We ran GGA-PBEsol on Ga2Fe3Re3 in No. 47 (remark: doubtful) and found that its R(589 nm) is 59.47 %, its k (589 nm) is 3.797 and its k (193 nm) is 2.222.
When AgAuS2 in C2/m is calculated with r2SCAN-L, the R(589 nm) is 45.57 %, the n(589 nm) is 2.754, the k (589 nm) is 2.479, the n(193 nm) is 1.685 and the k (193 nm) is 2.016.
When D0a Cu3Ti is calculated with DFT-LDA, the R(589 nm) is 52.16 %, the n(589 nm) is 2.990, the k (589 nm) is 3.014, the n(193 nm) is 1.511 and the k (193 nm) is 1.857.
When HgIr7 in No. 225 ((111) biaxial strain, ε_∥ = -1.5%, ε_⊥ = 0) is calculated with GGA-PBEsol, the R(589 nm) is 76.41 %, the n(589 nm) is 2.382, the k (589 nm) is 5.381, the n(193 nm) is 1.217 and the k (193 nm) is 1.878.
We ran GGA-PBEsol on Al4Ta2Zr in No. 139 and found that its R(589 nm) is 50.54 %, its n(589 nm) is 3.387, its n(193 nm) is 1.659 and its k (193 nm) is 2.742.
Experiment gives unstrained MgSiO3 (phase not stated) a refractive index of 1.65 (at 589 nm). When high-pressure clinoenstatite (MgSiO3) in C2/c (+2% biaxial strain in the (100) plane) is calculated with HSE, the R(589 nm) is 5.465 %, the n(589 nm) is 1.610, the k (589 nm) is 0.000, the n(193 nm) is 1.767 and the k (193 nm) is 0.000.
When BeZnPb2As4 in I-42m is calculated with r²SCAN, the R(589 nm) is 42.43 %, the n(589 nm) is 3.500, the k (589 nm) is 2.017, the n(193 nm) is 1.090 and the k (193 nm) is 2.321.
We ran GAM on Cd2AgPt3 in No. 123 and found that its R(589 nm) is 59.33 %, its n(589 nm) is 2.239, its k (589 nm) is 3.396, its n(193 nm) is 1.227 and its k (193 nm) is 1.520.
When W8SiC3 in No. 166 is calculated with AM05, the R(589 nm) is 53.11 %, the n(589 nm) is 3.122, the k (589 nm) is 3.105, the n(193 nm) is 1.835 and the k (193 nm) is 2.591.
When Hf4SnC3 in P63/mmc is calculated with GGA-PBEsol, the R(589 nm) is 49.86 %, the n(589 nm) is 3.215, the k (589 nm) is 2.807, the n(193 nm) is 1.763 and the k (193 nm) is 1.829.
We ran r²SCAN on SnPtSr in No. 198 (using the SrPtGe cell parameters) and found that its R(589 nm) is 52.81 %, its n(589 nm) is 2.792, its k (589 nm) is 3.047, its n(193 nm) is 1.342 and its k (193 nm) is 1.303.
When Au3AgNi8 in No. 187 is calculated with r²SCAN, the R(589 nm) is 64.91 %, the n(589 nm) is 2.221, the k (589 nm) is 3.865, the n(193 nm) is 1.325 and the k (193 nm) is 1.526.
When Pb2FeTaO6 in P4/mmm is calculated with MS2 (remark: not the ground state; doubtful), the R(589 nm) is 26.24 %, the n(589 nm) is 3.096, the k (589 nm) is 0.107, the n(193 nm) is 2.001 and the k (193 nm) is 1.909.
When tantalum phosphide in No. 63 is calculated with r²SCAN, the R(589 nm) is 50.73 %, the n(589 nm) is 3.310, the n(193 nm) is 2.239 and the k (193 nm) is 2.576.
When CrIrTe in Cmcm (at 6 GPa) is calculated with r2SCAN+D3(BJ), the R(589 nm) is 56.36 %, the n(589 nm) is 5.047, the k (589 nm) is 3.114, the n(193 nm) is 1.496 and the k (193 nm) is 1.990.
Experiment gives unstrained MgAl2O4 (spinel, Fd-3m) a refractive index of 1.719 (ceramic, at 546 nm). We ran DSH on normal spinel magnesium aluminate (uniaxial strain ∥ [111]: +1.5%, transverse dimensions constant) and found that its R(589 nm) is 5.120 %, its n(589 nm) is 1.585, its k (589 nm) is 0.000, its n(193 nm) is 1.679 and its k (193 nm) is 0.000.
We ran r²SCAN on In5CoY in No. 123 and found that its R(589 nm) is 64.12 %, its n(589 nm) is 4.138, its k (589 nm) is 4.442, its n(193 nm) is 0.805 and its k (193 nm) is 2.294.
When hafnium triselenide in No. 11 (-3% isotropic strain within the (001) plane) is calculated with DFT-LDA, the R(589 nm) is 48.11 %, the n(589 nm) is 1.610, the k (589 nm) is 2.366, the n(193 nm) is 1.776 and the k (193 nm) is 2.342.
We ran HSE06+BSE on TaInP2O8 in No. 12 and found that its R(589 nm) is 10.60 % and its n(589 nm) is 1.965.
We ran GGA-PBEsol on Al2In4NAs5 in No. 156 (external pressure of 3 GPa) and found that its R(589 nm) is 34.38 %, its n(589 nm) is 3.775, its k (589 nm) is 0.456, its n(193 nm) is 1.284 and its k (193 nm) is 2.396.
When PtSbS in No. 198 (external pressure of 2 GPa) is calculated with r²SCAN, the R(589 nm) is 36.59 %, the n(589 nm) is 3.319, the k (589 nm) is 1.510, the n(193 nm) is 1.883 and the k (193 nm) is 2.085.
We ran r²SCAN on Al3Ga3N5P in No. 25 (uniaxial strain ∥ [010]: -1.5%, transverse dimensions constant) and found that its R(589 nm) is 17.48 %, its n(589 nm) is 2.433, its k (589 nm) is 0.093, its n(193 nm) is 2.726 and its k (193 nm) is 1.754.
When Al5TaTi4 in No. 123 is calculated with MVS, the R(589 nm) is 50.89 %, the n(589 nm) is 2.755, the k (589 nm) is 2.888, the n(193 nm) is 2.174 and the k (193 nm) is 2.204.
We ran r²SCAN on CdIrSn2 in Cmcm and found that its R(589 nm) is 52.94 %, its n(589 nm) is 3.711, its k (589 nm) is 3.058, its n(193 nm) is 1.060 and its k (193 nm) is 2.476.
We ran r2SCAN+D3(BJ) on ZrS5 in No. 63 (remark: doubtful) and found that its R(589 nm) is 31.66 % and its k (589 nm) is 1.337.
When bismuth iridate in No. 227 (-0.75% isotropic strain within the (111) plane) is calculated with r²SCAN, the R(589 nm) is 10.32 %, the n(589 nm) is 1.842, the k (589 nm) is 0.373, the n(193 nm) is 1.857 and the k (193 nm) is 1.952.
We ran r²SCAN on MoNbGe2 in P-6m2 (at 5 GPa) and found that its R(589 nm) is 40.81 %, its n(589 nm) is 2.636, its k (589 nm) is 2.143, its n(193 nm) is 1.863 and its k (193 nm) is 2.112.
When Mn2IrCo2PdGa2 in P-4m2 (at 4 GPa) is calculated with r²SCAN, the R(589 nm) is 49.45 %, the n(589 nm) is 3.833, the k (589 nm) is 2.640, the n(193 nm) is 1.694 and the k (193 nm) is 1.985.
When WPb3S4Se4 in R3m is calculated with mBEEF, the R(589 nm) is 36.70 %, the n(589 nm) is 3.236, the k (589 nm) is 1.583, the n(193 nm) is 1.392 and the k (193 nm) is 1.954.
We ran r²SCAN on Sb2Te2Se in Immm and found that its R(589 nm) is 63.17 %, its k (589 nm) is 4.292, its n(193 nm) is 1.147 and its k (193 nm) is 1.131.
When ZrCu4S4 in No. 121 is calculated with HSE06+BSE, the R(589 nm) is 27.06 % and the n(589 nm) is 3.168.
We ran r²SCAN on V2NiSi2 in No. 127 and found that its R(589 nm) is 53.05 %, its n(589 nm) is 3.196, its n(193 nm) is 2.341 and its k (193 nm) is 1.802.